Simulation summary

Zn3Bi2 in P42/nmc, no spin
functional: r2SCAN+rVV10
computed band gap: 0.0 eV

Ca5MgFe4(CO2)2(CO3)12 in P-1
functional: r2SCAN+U
bulk modulus: 35 GPa

In3MoO6 in R3
functional: r2SCAN+U
largest atomic moment: 1.80 μB
magnetisation: 0.00 T
lead of parallel spins over the best other order: -3 meV per magnetic atom

Y4AgGa3 in Imma
functional: DFT (r2SCAN)
density: 5.78 g/cm³
energy above competing phases: 15 meV/atom
cohesive energy: 4.12 eV/atom
states at Fermi level: 0.66 per eV per atom

MnPd2Zn in Pmma
functional: DFT (r2SCAN)
density: 9.48 g/cm³
energy above competing phases: 111 meV/atom
cohesive energy: 3.68 eV/atom
states at Fermi level: 0.28 per eV per atom

GeSi2Se6 in P21/c
functional: r2SCAN+rVV10
magnetic moment: 0.0 μB per atom

Y2IrO5 in P-4m2
functional: DFT (r2SCAN)
formation energy: -2.7 eV per atom

AlTe2I(001) slab in I2_12_12_1
functional: DFT (r2SCAN)
surface energy: 0.0 J/m²

CoAgSnGe2 in P1
functional: the learned potential PET-OMATPES, at its own relaxed structure and not DFT's
volume in a learned potential, at its own relaxed structure: 19.70 Å³ per atom
formation energy in a learned potential, at its own relaxed structures: 0.048 eV per atom
energy above rivals in a learned potential, at its own relaxed structures: 90 meV per atom

SrCuMoN3 in P2_1/c, nonmagnetic calculation
functional: DFT (r2SCAN)
density: 5.27 g/cm³
cohesive energy: 4.91 eV/atom

SrMo6Se6 in P-1
functional: r2SCAN+rVV10
formation energy: -0.8 eV per atom

Co2B6O9F3(NO3) in P3
functional: r2SCAN+U+rVV10
density: 3.12 g/cm³
energy above competing phases: 24 meV/atom

BaZnPtTe3 in Pnma
functional: DFT (r2SCAN)
density: 6.55 g/cm³
energy above competing phases: 133 meV/atom
cohesive energy: 3.58 eV/atom

ThPt3 in Pm-3m
functional: DFT (r2SCAN)
magnetic moment: 0.0 μB per atom

half-Heusler ScPtSb in F-43m
functional: DFT (r2SCAN)
magnetic moment: 0.0 μB per atom

VNiSi2 in Pnma
functional: DFT (r2SCAN)
density: 5.71 g/cm³
energy above competing phases: 51 meV/atom
cohesive energy: 5.14 eV/atom
states at Fermi level: 0.32 per eV per atom

Au2Sc2SnS4 in P3m1
functional: r2SCAN+rVV10
magnetic moment: 0.0 μB per atom

LaAu2InO4 in P-3
functional: DFT (r2SCAN)
magnetic moment: 0.0 μB per atom

Rb2K2TiSiF12 in R-3m
functional: DFT (r2SCAN)
bulk modulus: 22 GPa

Fe7Al(411) slab in Im-3m
functional: DFT (r2SCAN)
surface energy: 2.6 J/m²

CaCu3HfTc3O12 in R-3
functional: r2SCAN+U
gain of the lowest order found, collinear or not, over the try's own: 13.4 meV per magnetic atom
gain of a non-collinear order with the crystal held: 11.2 meV per magnetic atom
angle between the nearest spins that lie on no one line: 130 °
gain of a non-collinear order over the lowest collinear one: 13.4 meV per magnetic atom
gain of a non-coplanar order over the lowest flat or collinear one: 0.0 meV per magnetic atom
magnetisation with spins free to turn: 0.15 T

Ba4ZrIr2O12 in R-3m
functional: DFT (r2SCAN)
shear modulus: 62 GPa
Young's modulus: 159 GPa

Cr2ZnC in P6_3/mmc, double counting: fixed, bands: pbesol, kelvin: 600
functional: PBEsol+DMFT at 600 K with a fixed double counting
magnetic ions' share of the states at the poorer edge of the gap by DMFT, taken as 0 if there is no gap or a wide band sets it: 0.00 %

CoI2O9 in P-3c1
functional: r2SCAN+U
density: 5.90 g/cm³
energy above competing phases: 241 meV/atom